First-principles data

With LAK on r2SCAN geometries, we obtain for an O atom (bonded to 1 Ga and 3 Zn at 1.92 to 2.31 Å) in amorphous InGaZnO4 (cooled at 270 K/ps) (defect-free, quenched sample 8) (remark: such values missed their lab check; a learned potential made the glass) an electric quadrupole coupling constant C_Q of the O-17 nucleus of -2.78 MHz.